Calculated properties

We ran GLLB-SC on SrMg3SiN4 (I41/a) (single point on the r2SCAN geometry) and found that its theoretical VBM–CBM gap is 4.85 eV. When SrMg3SiN4 (I41/a) is measured, the optical gap is 3.9 eV (tetragonal, UCr4C4-type).